Formula & Space group & System & Theory & Ionization potential [eV] \\
\hline
ordered Cd₀.₂Hg₀.₄Zn₀.₄Se(100) surface & I4̄m2, #119 & 8.3 Å thick & HSE06 & 5.95 \\